First-principles data

[HSE06 on r2SCAN geometries] amorphous InGaZnO4 of low density (5.24 g/cm³), O atom (bonded to 2 In and 2 Zn at 1.98 to 2.27 Å), defect-free, quenched sample 8 (remark: such values missed their lab check; a learned potential made the glass): ¹⁷O quadrupole coupling constant (C_Q) = -1.91 MHz